The reaction Ru(tmm)(CO)3 → Ru(tmm)(CO)2* + CO* (Ru(tmm)(CO)3 = tricarbonyl(trimethylenemethane)ruthenium) on clean platinum (111) surface (1.07 nm² surface unit cell) was studied in rev-vdW-DF2//r²SCAN+rVV10 (remark: not checked against measurements; its electronic state is in doubt), where its reaction energy to the adsorbed products relative to the separated reactants (annealed surface) equals -3.17 eV.